## In2AlGaMg2O8 (space group Pm)
DFT (PBE) results
energy of mixing from InGaMgO4 and InAlMgO4 in the R3m structure: -0.668 meV/atom